First-principles data

Ni6S2Sn in I4mm by r2SCAN → plasma frequency 2.43 eV, rms Fermi velocity 2.31 ×10⁵ m/s, resistivity times mean free path 20.8 ×10⁻¹⁶ Ω m², lowest plasma frequency 1.31 eV, highest plasma frequency 2.83 eV, resistivity times mean free path along best axis 15.5 ×10⁻¹⁶ Ω m²
FeIr2Rh2 in Immm by r2SCAN → formation energy -0.06 eV per atom